Compound; Space group; System; Method; Remark; Result
amorphous SiO2 with 4.1 OH per nm²; -; etch step (*O)2SiF2 + HF(g) → (*O)SiF3 + *OH (HF breaking the Si-O back bond), at a site where one Si atom starts bonded to F at 1.58, F at 1.58, O at 1.59, O at 1.61 Å, 1.45 nm² cell; r²SCAN+rVV10; "this method missed its lab check on barriers; one patch of a glass that a learned potential made; one site of one small amorphous model; the surface is metastable, as it has a lower form"; "activation energy Ea, referenced to the adsorbed state 0.81 eV; ETS relative to the separated reactants 0.42 eV; reverse reaction barrier 0.75 eV; maximum energy climb along the reaction path, from any state to a later one 0.81 eV"
amorphous InGaZnO₄ cooled from the melt at 270 K/ps; -; "Zn atom (neighbours O at 1.86, 1.88 and 1.89 Å; nearest metal Zn at 3.09 Å; 2.22 Å from the defect) at an O vacancy (charge +2; the missing O was bonded to 1 Ga and 2 Zn; nearest metals Zn at 2.2 Å, Zn at 2.4 Å, Ga at 2.5 Å, Ga at 2.7 Å and Ga at 2.7 Å)"; r²SCAN ΔSCF; "not checked against measurements; a learned potential made the glass; includes a lasting rearrangement of the glass; without the cell's charged background, about 0.2 eV higher per unit of positive charge"; Zn 2p core-level binding energy shift relative to the Zn average in the defect-free film 0.31 eV
Al3Sc; Pm-3m; Ge on Al's site at the antiphase boundary on (111), with a shift of 1/2[1-10], relative to its site in the bulk; RPBE on rescaled r²SCAN geometries (VASP); not checked against measurements; "relative energy of the site adjacent to 8 Al and 4 Sc atoms at a distance of 1.1 Å from the middle of the fault -0.186 eV; relative energy of the site adjacent to 9 Al and 3 Sc atoms at a distance of 1.1 Å from the middle of the fault -0.102 eV"
a-Al₂O₃ with a surface OH coverage of 7.2 per nm²; -; "reaction C2H5O* + H2O → EtOH + OH* at a full inhibitor layer of ethanol (bound by EtOH + OH* → C2H5O* + H2O; 5.4 per nm²), 1.11 nm² cell, gas at 10 Pa"; transition-state theory on r²SCAN+rVV10; "this method missed its lab check on layers' densities and losses; one patch of a glass that a learned potential made; the reference surface relaxed to a lower form; the slab has a lower form"; "Arrhenius Ea of the reaction from the adsorbed state at 250 °C 0.73 eV; log10 of the pre-exponential factor for the reaction from the adsorbed state in s⁻¹ at 250 °C 12.4; log k (base 10, k in s⁻¹) for the surface reaction from the adsorbed state at 250 °C 5.3; log10 of the reverse rate constant in s⁻¹ at 250 °C 12.4; base-10 logarithm of the reactive sticking coefficient, 250 °C -3.5"
amorphous InGaZnO_x (In/Ga/Zn molar ratio 2/2/1); -; "In atom (neighbours O at 2.08, 2.09, 2.18, 2.27, 2.27 and 2.27 Å; H at 2.35 Å; nearest metal In at 3.16 Å; 2.35 Å from the defect) at interstitial H (charge 0; as H on metal; nearest metals In at 2.3 Å, Ga at 2.3 Å, In at 2.4 Å, Ga at 2.4 Å and Ga at 2.9 Å)"; HSE06 on r²SCAN geometries; "a learned potential made the glass; this form is never the stable one in HSE06"; "s-channel spin population in the atom's projector augmented-wave sphere -0.005 electrons; p spin population ρp inside the atom's PAW sphere -0.004 electrons; spin-up minus spin-down d occupation in the atom's PAW sphere 0.003 electrons"
amorphous InGaZnO_x (In/Ga/Zn molar ratio 2/3/1); -; "Ga atom (bonded to 5 O; 2.96 Å from the defect) at interstitial H (charge -1; as a hydroxyl; nearest metals Ga at 2.5 Å, In at 2.5 Å, Ga at 2.6 Å, Ga at 3.0 Å and Ga at 3.0 Å)"; r²SCAN; "not checked against measurements; a learned potential made the glass; it may ionize in a larger cell; metals trap two of the electrons, and in HSE06 such forms are almost never as stable as charge +1; without the cell's charged background, about 0.2 eV higher per unit of positive charge; with the core hole its sign may differ"; "Ga 1s binding energy shift in the initial-state approximation, relative to the Ga mean in the pristine film -0.04 eV; initial-state Ga 1s core-level shift (CLS) from the same atom's binding energy in the pristine structure -0.06 eV"
single gas-phase pair of neutral H and Cu atoms; -; lowest electronic state found, positive if the Cu end is positive; scalar-relativistic r²SCAN; -; "dipole moment function μ(R) at R = 0.25 Å 0.72 D; dipole moment function μ(R) at R = 0.3 Å 0.80 D; dipole moment function μ(R) at R = 0.35 Å 0.87 D; dipole moment function μ(R) at R = 0.4 Å 0.94 D; dipole moment function μ(R) at R = 0.45 Å 1.02 D; dipole moment function μ(R) at R = 0.5 Å 1.09 D"
atomic hydrogen adsorbed as a layer on Cu(111); -; 0.9 nm² cell; rev-vdW-DF2; -; "eΦ at an adsorbate coverage of 15.5 per nm² 5.10 eV; mean Bader charge per adsorbate at 15.5 per nm² -0.25 e; eΦ at an adsorbate coverage of 17.7 per nm² 5.02 eV; mean Bader charge per adsorbate at 17.7 per nm² -0.24 e"